First-principles data

Within r2SCAN+rVV10, Pb$_{3}$Sn$_{3}$S$_{3}$TeSe$_{2}$ (Cm) is found to have an excess enthalpy over a mechanical mixture of R3m PbSnSSe and R3m PbSnSTe of 5.311 meV/atom.